Simulation summary

Pr3CCl5 [C2/c, No. 15] was studied in r2SCAN+rVV10 shifted to the HSE06 gap (remark: 4f levels left out), where its threshold energy for direct absorption of 1 per micrometer equals 3.20 eV, its theoretical E_onset − Eg equals 0.06 eV, its threshold energy for direct absorption of 10 per micrometer equals 3.26 eV, its direct contribution to the absorption coefficient at 589 nm equals 0.00 per μm and its η_max of an ideal 0.5 μm thick solar cell (direct transitions only) equals 2.7 %.